DFT results

Crystal & Symmetry & Method & Result \\
\hline
VRhPtZn & I-4m2 & PBEsol+SOC & net moment 0.08 μB/atom \\
Ba2HfTiRh2As4 & C222 & HSE06 & energy of formation -1.13 eV/atom \\
RhIrNi2Al4 & Pmm2 & PBEsol & energy of formation -0.82 eV/atom \\
Ag2BiGaO4 & P-3m1 & LDA & mean electron mass 0.38 m_e \\